First-principles data

Within LAK on r2SCAN geometries, 4H-SiC (P63mc) with Bi on 0.781% of the C sites (3.8×10²⁰ cm⁻³) (periodic array of neutral dopants, site beside 4 Si (hexagonal), at the undoped r2SCAN lattice, site symmetry 3m, no spin-orbit coupling) (remark: not checked against measurements; another form is close in energy, and other methods may prefer it; its carriers are neither clearly free nor bound) is found to have an energy shift of the top of the valence band on doping, with the cores of the host atoms lined up of -0.080 eV, a VBM spectral weight of 83 %, a Bi contribution to the valence band maximum of 0.9 % and a VB edge exchange splitting (minority spin minus majority spin) of 0.001 eV.

A free-standing 0.63 nm thick (10-11) film of Re (P63/mmc) (6 atomic layers, both faces Re-terminated and cut 0.35 Å above the next layer, 300 K, current along [11-2-3]) was studied in PBEsol on rescaled r2SCAN geometries (remark: not checked against measurements), where its ballistic conductance per unit width equals 7.53 G₀/nm, its ballistic conductance per unit area equals 0.926 ×10¹⁵ S/m², its Sharvin conductance per unit area relative to the bulk value equals 0.650 and its σ/σ_bulk (same constant τ) equals 0.293.

HfO₂, polar orthorhombic Pca21 structure, O sublattice 3.12% vacant with no charge compensation (epitaxially matched to polar-phase (001) at +2% in-plane biaxial strain, oriented to minimize its own energy, Hf₃₂O₆₂ cell) was studied in HSE06 on r2SCAN+rVV10 geometries (remark: not checked against measurements), where its calculated E_gap (counting any defect levels) equals 2.1 eV.

A complex of Si-site vanadium and Si-site Ga in 4H-CSi (No. 186) (4H polytype, charge -1, spin 1/2, on the hexagonal site of Si and the quasi-cubic site of Si, about Cs symmetry, nucleus: Si with 4 C at 1.86 to 1.89 Å, 3.1 Å from the atom with the most spin, mean of 4 alike) was studied in DFT-HSE06, where its Voronoi spin population of the atom equals 0.007 electrons, its site-projected net spin of s character (PAW sphere) equals 0.003 electrons and its p-orbital spin population in the atom's PAW sphere equals 0.004 electrons.

Within DFT-r2SCAN, interstitial Pd in Ti2N (P42/mnm) is found to have a local magnetic moment on Pd of 0 μ_B, a defect relaxation volume of 14.6 Å³, a closest Pd-Ti contact of 2.31 angstrom and a closest Pd-N contact of 2.65 angstrom.

Within LAK ΔSCF on r2SCAN geometries, an O atom (neighbours Ga at 1.82 Å (which has 4 O), In at 2.07 Å (5 O), In at 2.19 Å (6 O)) in a-In–Ga–Zn–O with cation ratio In:Ga:Zn = 5:1:3 (defect-free, melt-quenched sample 5) (remark: not checked against measurements; a learned potential made the glass) is found to have an O 1s chemical shift in binding energy, referenced to the average of all O sites in the defect-free film of 0.31 eV.

Within DFT-r2SCAN, diffusion of the pair of substitutional Sn and a vacancy on Si sites along the (114)[1-10] symmetric tilt grain boundary in C11b MoSi2 (remark: not checked against measurements) is found to have a migration energy along [1-10] of 3.19 eV, a migration energy along [22-1] of 4.04 eV and a lowest activation energy for migration along the boundary minus that in the bulk of 2.34 eV.

Within HSE06 on r2SCAN geometries, an O atom (bonded to 1 In and 2 Ga; 2.63 Å from the defect) (the higher in coupling of 2 such) at an O vacancy holding two H (charge 0; as two H on metals; the missing O was bonded to 3 Ga; nearest metals Ga at 1.9 Å, Ga at 2.3 Å, Ga at 2.4 Å, Ga at 2.9 Å and Ga at 3.0 Å) in amorphous In-Ga oxide (In:Ga = 1:2) (remark: such values missed their lab check; a learned potential made the glass) is found to have a ¹⁷O C_Q of 4.30 MHz.

Within HSE06 on r2SCAN geometries, a Ga atom (neighbours O at 1.79, 1.89 and 1.91 Å; nearest metal Zn at 2.69 Å; 1.82 Å from the defect) with the most spin in its sphere at an O vacancy holding one H (charge 0; as H on metal; the missing O was bonded to 1 In, 1 Ga and 2 Zn; nearest metals Ga at 1.8 Å, Zn at 1.9 Å, Zn at 2.2 Å, In at 2.4 Å and Zn at 3.4 Å) in amorphous InGaZnO₄ cooled from the melt at 270 K/ps (remark: a learned potential made the glass; it may ionize in a larger cell; this form is never the stable one in HSE06) is found to have a spin-up minus spin-down s-electron count in the atomic PAW sphere of 0.069 electrons, a p-orbital spin population in the atom's PAW sphere of 0.072 electrons and a spin-up minus spin-down d occupation in the atom's PAW sphere of 0.012 electrons.

Within DFT-r2SCAN, N on O's site in theta-Al2O3 (C2/m) (charge +2, at a 3-fold site of O, C1 symmetry, local vibrational mode: the only one, mainly a stretch of O-N) (remark: its lab check passed, but had no case like this) is found to have a Δω_harm (¹⁴N → ¹⁵N at the defect N) of -18.8 cm^-1 and a harmonic isotopic shift on replacing ¹⁶O with ¹⁸O at a site 1.40 Å from the defect's N of -23.8 cm^-1.

Within B3LYP-D4/C-PCM, the fourth transition state in the aqueous cleavage of the B-N bond of B(NH2)(OH)-NHB(NH2)2 (a cluster model of boron nitride) by water (helped by H3PO4) (3 further explicit waters, etchant at 1 mol/L, associative path; at this point: B-N breaks) is found to have a B–N distance to the leaving group of 2.329 angstrom and a magnitude of the imaginary frequency ν‡ of 161 cm^-1.

The band of the O-H stretch of hydrogen-bonded OH bonded to two Hf (3 modes per cell) at the reacting site before the step N-H* + HfCl4 → N-HfCl3* + HCl on aminated monoclinic HfO₂(001) with 3.8 bridging NH₂ and 3.8 bridging OH per nm² (cell area 1.1 nm²) was studied in rev-vdW-DF2 (remark: not checked against measurements), where its IR band intensity per simulation cell (electric field along the surface normal) equals 3.7 km/mol.

Within r2SCAN+rVV10, a single adatom of Mo on Al(111) with one quarter of its top-layer sites taken by Ta (remark: this method missed its lab check on metal adatoms; the added element's arrangement is assumed) is found to have an Ead, free-atom reference (negative for exothermic adsorption) of -2.728 eV.

Within HISS, interstitial H near the interface of HfO2 on In-terminated InAs(001) (6.2 Å into the InAs from interface 1, the upper cation-terminated (001) face of InAs against HfO2, bonded to 1 As at charge +1, bonded to 1 In at charge -1) (remark: one site in one model; one charge is only metastable; its depth differs with its charge; the same calculation in HSE06 missed its lab check) is found to have a +1/-1 CTL relative to the InAs VBM of 1.06 eV and a 0/-1 CTL relative to the InAs VBM of 0.71 eV.

The recoil ejection of F from the surface of Si(110), with one H on each top Si atom, then modified (H replaced by F: 9.6 per nm²) (kick along the outward normal to the F atom, which has 1 F-Si bond to the surface and lies 0.05 Å below the highest atom, 1.25 nm² cell at 0 K) was studied in r2SCAN+rVV10 on r2SCAN geometries (remark: the same calculation in r2SCAN missed its lab check on differences between elements' cohesive energies), where its energy to remove a neutral F atom to infinity without relaxation equals 5.69 eV.

4-layer GaS with AbbA BccB CbbC BaaB stacking (registry given bottom first, anions in caps) was studied in rev-vdW-DF2 (remark: not checked against measurements), where its valence band maximum with respect to the top-surface vacuum level equals -5.932 eV and its CB edge position vs. top vacuum level equals -4.190 eV.

Within DFT-HSE06, a vacancy–W defect pair (Vac_O–W_Hf) in ordered Hf₀.₅Zr₀.₅O₂ (No. 7) (polar orthorhombic phase, Hf and Zr in alternate (001) planes, charge 0, spin 1, on the O site with 2 Hf and 2 Zr at a mean 2.19 Å, about C1 symmetry, nucleus: Zr with 6 O at 2.07 to 2.21 Å, 3.33 Å from the atom with the most spin) (remark: not checked against measurements) is found to have a ⁹¹Zr quadrupole coupling constant CQ of -44.4 MHz and a nuclear quadrupole coupling asymmetry η of 0.26.

Within r2SCAN+rVV10, Re_3/ML-MoSe₂ (ML = monolayer) (without surface reaction) (remark: this method missed its lab check; rests on an intact structure that is metastable against reacting with the surface) is found to have a heaped or upright form energy, taken relative to the flat-lying form of -0.97 eV.

The recoil ejection of NH from the surface of β-Si₃N₄(0001) with 6.0 F per nm² and 6.0 NH per nm² (kick 25° from the outward normal at a random open azimuth to the group NH as a whole, which has 2 N-Si bonds to the surface and whose N lies 1.32 Å below the highest atom, 1.50 nm² cell at 0 K) was studied in DFT-r2SCAN, where its mean N-Si bond length between it and the substrate before the kick equals 1.70 angstrom, its intra-group N-H bond length in the unkicked structure equals 1.02 angstrom, its total Bader charge of the group before recoil equals -1.51 e, its net Bader charge of the kicked nitrogen atom prior to recoil equals -1.98 e and its mean Bader charge ⟨q_Si⟩ of its bonding partners before the recoil equals 3.10 e.

An In atom (bonded to 5 O at 2.05 to 2.27 Å) in a-InZnO (In:Zn = 2:1) (defect-free, melt-quenched sample 3) was studied in LAK on r2SCAN geometries (remark: such values missed their lab check, which had only other elements; a learned potential made the glass), where its C_Q(¹¹⁵In) equals -209 MHz.

Within r2SCAN+rVV10, a Si atom (in C6H18ClGaSbSi2; bonded to 3 C and Sb; one of 2 alike) of the adsorbed product of the step O-GaCl2* + Sb(SiMe3)3 → O-GaCl(Sb(SiMe3)2)* + SiMe3Cl (earlier: GaCl3 monomer binds at O-H and loses Cl as HCl) on OH-terminated α-cristobalite SiO₂(101) bearing 4.9 single Si–OH groups per square nanometer (adsorption density 0.61 nm⁻²) (remark: the product may have lower forms) is found to have a Si-C bond length (min) of 1.86 angstrom, a longest Si-C bond distance of 1.87 angstrom, a d_Si-Sb of 2.61 angstrom and a perpendicular height above the outermost heavy atom of the adsorbate-free substrate of 2.6 angstrom.

Within DFT-r2SCAN, an O atom (bonded to 3 Zn; 3.95 Å from the defect) at an O vacancy (charge +2; the missing O was bonded to 1 Ga and 2 Zn; nearest metals Zn at 2.4 Å, Ga at 2.4 Å, Zn at 3.0 Å, Zn at 3.2 Å and Zn at 3.5 Å) in amorphous Ga-Zn oxide (Ga:Zn = 1:2) (remark: such values missed their lab check; a learned potential made the glass) is found to have a ¹⁷O C_Q of 4.41 MHz and an asymmetry parameter of the nuclear quadrupole interaction of 0.08.

Within r2SCAN with HSE06 band edges, La-site Ga (Ga_La) in hexagonal La₂O₃ (remark: r2SCAN misplaces the host's 4f levels; the host's gap may be too narrow) is found to have a (0/-2) level relative to the valence band maximum of 4.00 eV and a (0/-2) level's depth below the conduction band minimum of 1.28 eV.

Mg on Al's site next to Mg on Al's site in wurtzite AlN (P63mc) (charge -1, spin 1/2, about Cs symmetry, nucleus: N with 3 Al at 1.84 to 1.87 Å and 1 Mg at 2.01 Å, 3.23 Å from the atom with the most spin, mean of 2 alike) was studied in r2SCAN on HSE06 geometries (remark: in a test radical the isotropic part was over 25% off the all-electron value), where its ¹⁴N Fermi contact hyperfine constant equals 3.12 MHz and its ¹⁴N anisotropic hyperfine constant b (A∥ = a + 2b) equals 2.56 MHz.